With r2SCAN, we obtain for TiPdAg (P4/nmm) a L* of 85, an a* (CIELAB colour) of -6, a CIELAB b* of 5 and a C*_ab of 8.

Calculations on CaAg2ZnF8 (P-1, no. 2) with HSE06 yield a largest sphere-integrated Ag moment magnitude of 0.63 μB.

With r2SCAN+rVV10, we obtain for Y5BiTe5 (C2/m) a L* of 59, an a* (CIELAB colour) of -1, a CIELAB b* of -8 and a C*_ab of 8.

Calculations on SrAlNbO5 (C2/c, no. 15) with r2SCAN yield a splitting of the top two valence bands of 0.12 eV.

With r2SCAN, we obtain for Ba4GaSn3 (Pmm2) a ΔH_f of -0.75 eV/atom.

Calculations on C14H16MnN2O6 (P21/c, no. 14) with r2SCAN+rVV10 yield a ΔH_f of -0.45 eV/atom.

With r2SCAN, we obtain for Ca2IrAgC (P4/mmm) a DOS at the Fermi level (SOC included) of 0.35 per eV per atom.

Calculations on Sr3CuSb2O9 (C2/m, no. 12) with r2SCAN+U yield a magnetization M of 0.00 μB per atom.

With r2SCAN+rVV10, we obtain for Zn(NH3)2Cl (C2/c, no. 15) a d_NN(N–H) of 1.02 angstrom, a d_NN(Zn–N) of 2.03 angstrom and a d_NN(H–Cl) of 2.28 angstrom.

With r2SCAN shifted to the HSE06 gap, we obtain for K2(BF4)F2 (Cm, no. 8) an index of refraction at 589 nm for light polarized 9° from the c-axis of 1.35, an index of refraction at 589 nm approximately perpendicular to the bc-plane of 1.35 and a refractive index for 589 nm light polarised parallel to the b-axis of 1.53.

Calculations on AcMg2VN4 (Pmn21, no. 31) with r2SCAN yield an energy above the convex hull of 0.0 meV atom⁻¹, an E_coh of 5.08 eV/atom, a theoretical density of 5.50 g/cm3 and an E_form (SOC) of -1.232 eV/atom.

With r2SCAN+U, we obtain for K2USi6O15 (C2/c) a J_s of 0.068 T.